Calculated properties

HSE06@PBE run on 2H-WTe2 [P63/mmc], sheet, 1 layer finished: theoretical lowest direct band-gap energy E_dir = 1.512 eV
PBE+D3(BJ) run on (11-20)-oriented Zn₃BeS₃Se surface [P3m1, No. 156], thickness t = 3.7 Å (remark: doubtful: it includes the strain energy of another functional's geometry) finished: surface energy per unit area = 0.46 J m⁻²
PBE run on (11-20)-oriented TiHgN₂ surface [P3m1, No. 156], thickness t = 5.1 Å finished: electron affinity χ = 3.31 eV
LDA run on MoTiTe₄ [Pmn2₁, No. 31] finished: theoretical Eg = 0.00 eV
r²SCAN run on (0 1 0)-oriented CrB₄ surface [Pnnm, No. 58], thickness t = 5.4 Å finished: surface energy per unit area = 4.23 J m⁻²
PBEsol run on ordered In₀.₅Al₀.₅P₀.₅Sb₀.₅ [Pm, No. 6] finished: mean atomic volume = 27.1 Å³ per atom
PBEsol run on (11-20)-oriented rhombohedral NbNaO₃ surface [R3c, No. 161], thickness t = 5.5 Å finished: surface energy per unit area = 0.76 J m⁻²
PBE run on ordered W₀.₅Mo₀.₅, (001) film, parent-cubic {110} orientation, thickness of about 9 Å, with replacement of the outermost molybdenum by tantalum finished: avg. NN distance rNN = 2.696 Å, vertical distance between the top and bottom atoms = 6.818 Å, minimum distance d_min from a substitution site to any atom in the rest of the slab = 2.750 Å
PBE run on CuAl₂ [P-3m1, No. 164], neutral copper-site vacancy (V_Cu), 27-atom supercell, Cu-rich conditions finished: E_f = 0.81 eV
PET-OMat-S (machine-learned potential) run on TiNbGe2 [Cmmm] finished: formation enthalpy = -0.33 eV atom⁻¹
PBE run on ordered Ta₀.₅Nb₀.₅Te₄ [P422, No. 89] finished: modulus of rigidity (Hill average) = 20.21 GPa, Young's modulus (Voigt–Reuss–Hill average) = 50.29 GPa, maximum phonon frequency at Γ (simulation cell) = 211.4 1/cm, ΔH_mix relative to NbTe₄ (P4/mcc) and TaTe₄ (P4/mcc) = -0.848 meV atom⁻¹, Poisson's ratio (Voigt–Reuss–Hill average) = 0.244, polycrystalline longitudinal sound velocity = 2.907 km/s
r²SCAN run on low quartz (SiO₂), (0001) surface, thickness t = 5.4 Å finished: theoretical Eg = 4.27 eV; vs measured: bulk SiO2 (quartz, P3121): band gap = 9.0 eV (approximate)